{"formula": "the reactant complex of the gas-phase ligand exchange Rh(Me-amd)(CO)2 + Al(CH3)3 → Rh(CH3)(CO)2 + Al(Me-amd)(CH3)2", "case": "singlet; Me-amd: N,N'-dimethylacetamidinate", "xc": "ωB97X-D3(BJ)", "d(Al–N) for the bond formed by the reaction [angstrom]": 2.06, "MBO of the Al–N bond that forms in the reaction": 0.38}
{"formula": "the product complex of the gas-phase ligand exchange Ta((CH3)3CN)(N(CH3)2)3 + AlH(CH3)2 → TaH((CH3)3CN)(N(CH3)2)2 + Al(N(CH3)2)(CH3)2", "case": "singlet", "xc": "ωB97X-D3(BJ)", "d(Al–N) for the bond formed by the reaction [angstrom]": 1.94, "MBO of the Al–N bond that forms in the reaction": 0.61}
{"formula": "first reaction intermediate formed when the HF2⁻ ion cleaves the Al-N bond of Al(OH)F(H2O)-NHAl(OH)2(H2O) (a model cluster for AlN) in aqueous solution", "case": "3 further explicit waters, etchant at 1 mol/L, a path on which the metal first binds the new group; at this point: with the bond whole and a new group other than water on the metal", "xc": "B3LYP-D4/C-PCM", "Al–N(leaving group) distance [angstrom]": 1.993}
{"formula": "reactant complex of the gas-phase ligand exchange Ir(Me-amd)(CO)2 + AlCl3 → IrCl(CO)2 + Al(Me-amd)Cl2", "case": "singlet; Me-amd: N,N'-dimethylacetamidinate", "xc": "ωB97X-D3(BJ)", "d(Al–N) for the bond formed by the reaction [angstrom]": 1.96, "MBO of the Al–N bond that forms in the reaction": 0.63}
{"formula": "reactant complex of the gas-phase ligand exchange SiH(N(CH3)2)3 + AlCl3 → SiHCl(N(CH3)2)2 + Al(N(CH3)2)Cl2", "case": "spin multiplicity 1", "xc": "ωB97X-D3(BJ)", "d(Al–N) for the bond formed by the reaction [angstrom]": 1.96, "MBO of the Al–N bond that forms in the reaction": 0.65}